- dried a-SiO2 substrate with strained Si exposed at the surface and free OH at 1.4 groups/nm², reaction GeCl4 → GeCl3* + Cl*, supercell area of 1.45 nm²: r²SCAN+rVV10 (remark: one patch of a glass that a learned potential made; the slab has a lower form) Cl-Si distance at the transition state (a bond that the reaction forms) 2.30 Å, Ge-O distance at the transition state (a bond that the reaction forms) 2.24 Å, Si-O distance at the transition state (a bond that the reaction breaks) 1.83 Å, lower bound on the transition state's imaginary frequency 67 cm-1